According to HSE06 hybrid DFT, a Ge-for-N substitution in beta-silicon nitride (on the N site with 3 Si neighbours at a mean 1.74 Å, net spin 0 μB at charge +3 and 1 μB at charge +2, in a metastable form at charge +2) (remark: it has rearranged away from the named sites; one charge is never the lowest (negative U)) has a transition level above valence band (+3/+2) of 1.09 eV and a transition level below conduction band (+3/+2) of 4.67 eV.
At the r2SCAN meta-GGA level, a Ga atom (bonded to 5 O; 3.24 Å from the defect) at interstitial H (charge -1; as a hydroxyl; nearest metals Ga at 2.4 Å, Ga at 2.4 Å, Zn at 2.5 Å, In at 3.1 Å and In at 3.2 Å) in a-InGaZnO₄ obtained at a quenching rate of 3 K ps⁻¹ (remark: not checked against measurements; a learned potential made the glass; metals trap two of the electrons, and in HSE06 such forms are almost never as stable as charge +1; includes a lasting rearrangement of the glass; without the cell's charged background, about 0.2 eV higher per unit of positive charge; with the core hole its sign may differ) shows an initial-state Ga 1s binding-energy shift (relative to its element's mean in the defect-free film) of 0.28 eV and an initial-state Ga 1s binding-energy shift (relative to the same atom without the defect) of -0.12 eV.
According to r2SCAN meta-GGA, an O atom (bonded to 2 In and 1 Ga at 1.81 to 2.11 Å) in amorphous In-Ga-Zn-O (In:Ga:Zn = 1:2:1) (defect-free, quenched sample 4) (remark: such values missed their lab check; a learned potential made the glass) has a quadrupole coupling C_Q of ¹⁷O of 4.52 MHz and a field-gradient asymmetry η of 0.72.
At the PBE0-D3(BJ) level, the gas-phase reaction Pt(CO)3(PMe3) → Pt(CO)3 + PMe3 shows a Pt-P distance to the leaving ligand in the reactant of 2.344 Å, a total Wiberg-Mayer bond order to the leaving ligand of 0.36, a relaxed force constant of the bond that breaks of 141 N/m, a Bader charge on the leaving ligand in the reactant of 0.36 e and an electronic dissociation energy to unrelaxed fragments of 188 kJ/mol.
At the r²SCAN+rVV10 level, cerium-doped HfO₂ in the polar Pca2_1 phase, Ce on 6.25% of cation sites ((001) film at -1% biaxial strain, one quasi-random Hf30Ce2O64 cell) (remark: not checked against measurements) shows a lattice constant a of 5.199 Å, a lattice constant b of 4.996 Å and a lattice constant c of 5.107 Å.
According to r²SCAN+rVV10, the band of the bend of GeH bonded to three Si (2 modes per cell) at the reacting site before the step Cl* + H* → HCl(g) (at the two atoms of one dimer (Si-Cl and Ge-H)) on (001)-oriented silicon (2×1 surface, bare apart from the active site) (2.4 nm² cell) has a harmonic wavenumber of the band's lowest mode of 556 cm-1 and a harmonic wavenumber of the band's highest mode of 563 cm-1.
According to rev-vdW-DF2, SiClCH₃/MoSi₂(101̄1) (hexagonal phase, Si termination) has a shortest bond from adsorbate Si to surface Si of 2.43 Å, a shortest bond from adsorbate Si to surface Mo of 2.51 Å, a C-H bond length within the adsorbate of 1.10 Å, a C-Si bond length within the adsorbate of 1.88 Å and a Si-Cl bond length within the adsorbate of 2.12 Å.
At the ωB97M-V/SMD//B3LYP-D4 with no outer waters level, aqueous [Ga(NO3)2(H2O)4]⁺ (octahedral, singlet, ligand bound by 2 O; ligand, in any protonation state: nitrate) shows a HOMO energy of -11.121 eV, a LUMO energy (may be a diffuse state) of 0.336 eV, a continuum solvation energy of -407.5 kJ/mol and a dipole moment (about the center of mass) of 2.72 D.